{"formula": "InGaZnO₄ (amorphous, low density, 5.24 g/cm³)", "case": "O atom (bonded to 1 In, 1 Ga and 1 Zn at 1.83 to 2.05 Å) (the lower in coupling of 2 such), pristine, quenched model 7", "xc": "r2SCAN with semicore states", "remark": "such values missed their lab check; a learned potential made the glass", "quadrupole coupling C_Q of ¹⁷O [MHz]": -5.36}